{"compound": "SrPtGe3", "space_group": "I4mm", "system": "(101) surface, ending in half a plane of Sr over Ge", "method": "r2SCAN", "average surface energy of the two slab faces [J m-2]": 0.89, "mean surface stress (fxx + fyy)/2 (tension positive) [N/m]": 1.3}
{"compound": "(110) YbAg surface", "space_group": "No. 221", "system": "YbAg termination above YbAg", "method": "r2SCAN", "E_vac − EF [eV]": 3.04}
{"compound": "Cu₂MgSiSe₂S₂", "space_group": "No. 42", "system": "missing S atom (VS)", "method": "r2SCAN with HSE06 band edges", "no. of unpaired electrons for defect charge +2": 0.00, "no. of unpaired electrons for defect charge 0": 0.00, "no. of unpaired electrons for defect charge -1": 1, "no. of unpaired electrons for defect charge -2": 0.00}
{"compound": "RhSbAs", "space_group": "No. 14", "system": "Si substitutional on As (SiAs), growth conditions most conducive to defect formation", "method": "r2SCAN with HSE06 band edges", "formation energy (charge 0, Fermi level at VBM) [eV]": 1.00, "formation energy (charge -1, Fermi level at VBM) [eV]": 1.01}
{"compound": "PrInO₃", "space_group": "No. 62", "system": "H at an interstitial site (Hᵢ)", "method": "DD-RSH-CAM", "remark": "4f levels left out", "ε(1−/1+) − Ev [eV]": 4.61, "Ec − ε(1−/1+) [eV]": 0.64}
{"compound": "(010) IrPdB surface", "space_group": "No. 43", "system": "B termination above IrPd", "method": "r2SCAN", "specific surface energy [J m-2]": 2.00}
{"compound": "Rh2O3(II)-type Ga₂O₃", "system": "Mg substitutional on Ga (MgGa)", "method": "r2SCAN with HSE06 band edges", "remark": "further charges may be stable", "FWHM at room temperature of the luminescence from electron capture by a centre of charge 0 [eV]": 0.72}
{"compound": "P₂O₃", "space_group": "No. 4", "system": "layer: kind 2 of 2", "method": "r2SCAN+rVV10", "area-normalized exfoliation energy [meV/Å²]": 14.8, "E_exf per atom [meV per atom]": 52, "exfoliation energy of the unrelaxed monolayer [meV/Å²]": 17.8, "ionisation energy of the monolayer [eV]": 6.30}